cobalt disilicide (CoSi₂), B step (close-packed, with a triangular microfacet) on the (111) surface, fluorite structure, unreconstructed, terraces terminated by a complete Si-Co-Si trilayer, single-layer step, from vicinal (331) with terrace width 7.6 Å, third most stable edge termination in PBEsol at mid-range chemical potentials, lowest-coordinated atom 4-fold Co, Si deficit of 1 per period relative to bulk plus terraces, for the 4-fold coordinated Co atom (2.76 Å cutoff)
functional: DFT-PBEsol
outward relaxation perpendicular to the vicinal surface relative to the bulk-terminated position: -0.10 Å
average relative bond-length change Δd/d_bulk: -3.4 %
mean energy of the filled d states (EF set to zero): -1.68 eV

NiAl [Pm-3m], step along [011] on the Al-ended (100) surface, unreconstructed, one layer high, from the vicinal (5 -1 1) surface with terraces 10.1 Å wide, third lowest-energy edge termination in PBEsol at midway chemical potentials, whose least coordinated atom is Al with 4 neighbours, with 1 more Al atom per period than the crystal and its terraces would have, mean over the Al atoms with 9 neighbours within 2.98 Å
functional: DFT-PBEsol
outward relaxation perpendicular to the vicinal surface relative to the bulk-terminated position: -0.02 Å
average relative bond-length change Δd/d_bulk: -0.1 %

cubic copper (Cu) [Fm-3m], step along [011] on the (100) surface, unreconstructed monolayer-high step modeled by a (11 -1 1) vicinal slab with 13.9 Å terraces, site-averaged over Cu having 8 neighbors within a radius of 3.03 Å
functional: DFT-PBEsol
outward relaxation perpendicular to the vicinal surface relative to the bulk-terminated position: -0.06 Å
average relative bond-length change Δd/d_bulk: -0.9 %
mean energy of the filled d states (EF set to zero): -2.46 eV

cubic ruthenium aluminide (RuAl) [Pm-3m], step along [1-11] on the (110) surface, unreconstructed monolayer-high step modeled by a (4 3 -1) vicinal slab with 8.5 Å terraces, site-averaged over Ru having 10 neighbors within a radius of 3.09 Å
functional: DFT-PBEsol
outward relaxation perpendicular to the vicinal surface relative to the bulk-terminated position: -0.04 Å
average relative bond-length change Δd/d_bulk: -0.6 %
mean energy of the filled d states (EF set to zero): -1.89 eV

Ir [Fm-3m], (311) surface, 16.2 Å slab, relaxed in the 1×1 cell, cut between atomic planes 1.16 Å apart, for the Ir atom 2.17 Å below the outermost atom
functional: DFT (r2SCAN)
outward displacement from the ideal bulk position: -0.04 Å
in-plane displacement from the bulk position: 0.03 Å
QTAIM atomic charge: 0.03 e
closest Ir–Ir separation: 2.606 Å

Mo [Im-3m], step along [01-1] (that of faces tilted towards (111)) on the (211) surface, unreconstructed, one layer high, from the vicinal (533) surface with terraces 14.4 Å wide, for the Mo atom with 10 neighbours within 3.25 Å
functional: DFT-PBEsol
outward relaxation perpendicular to the vicinal surface relative to the bulk-terminated position: -0.06 Å
average relative bond-length change Δd/d_bulk: -1.6 %
mean energy of the filled d states (EF set to zero): -2.53 eV

hexagonal ruthenium (Ru) [P6₃/mmc], step along [0001] on the (10-10) surface, vicinal surface: (4-1-30), unreconstructed, step height: one layer, terrace width: 9.4 Å, terrace termination: short d12, edge termination: 2nd lowest PBEsol energy, min. CN: 5 (Ru), site average: Ru atoms with CN 9, r_cut = 3.15 Å
functional: DFT-PBEsol
outward relaxation perpendicular to the vicinal surface relative to the bulk-terminated position: 0.00 Å
average relative bond-length change Δd/d_bulk: -0.8 %
mean energy of the filled d states (EF set to zero): -2.94 eV

NiSi2, B step (close-packed, with a triangular microfacet) on the (111) surface, fluorite structure, unreconstructed, terrace ending in a whole Si-Ni-Si layer, one layer high, from the vicinal (331) surface with terraces 7.7 Å wide, third lowest-energy edge termination in PBEsol at midway chemical potentials, whose least coordinated atom is Si with 4 neighbours, with 1 more Si atom per period than the crystal and its terraces would have, for the Si atom with 9 neighbours within 2.80 Å
functional: DFT-PBEsol
outward relaxation perpendicular to the vicinal surface relative to the bulk-terminated position: 0.30 Å
average relative bond-length change Δd/d_bulk: 2.4 %